WC gives BaSrTiVO6 (Pmmm) (remark: doubtful: the cell and its end members may not have kept one structure) an enthalpy of mixing ΔH_mix from the P4/mmm end members Sr2TiVO6 and Ba2TiVO6 of 4.274 meV per atom.